Computed values

- a-InGaZnO4 obtained at a quenching rate of 3 K ps⁻¹, In atom (bonded to 5 O; 2.86 Å from the defect) at interstitial H (charge -1; as H on metal; nearest metals Zn at 1.6 Å, Zn at 1.7 Å, Ga at 2.7 Å, In at 2.9 Å and In at 3.3 Å): HSE06 on r²SCAN geometries (remark: such values missed their lab check, which had only other elements; a learned potential made the glass; usually not the lowest form at this charge) ¹¹⁵In NMR quadrupolar coupling parameter C_Q 322 MHz